First-principles data

Q: What does r²SCAN+rVV10 give for Ca2In5Bi5 (space group C2/m, #12)?
A: The unscreened plasma energy of free electrons is 3.07 eV, the least unscreened plasma energy over polarisations is 1.89 eV, the lowest plasmon is 11.93 eV, the plasmonic quality −ε1/ε2 at 633 nm is 0.26, the sunlight absorbed by an opaque piece is 33 % and the daylight through a 10 nm film is 17 %.

Q: What does r2SCAN give for Ca2Ni3PtSb4 (space group P-4m2, #115)?
A: The unscreened plasma energy of free electrons is 4.13 eV, the least unscreened plasma energy over polarisations is 3.45 eV, the lowest plasmon is 14.81 eV, the plasmonic quality −ε1/ε2 at 633 nm is 0.30, the sunlight absorbed by an opaque piece is 43 % and the daylight through a 10 nm film is 43 %.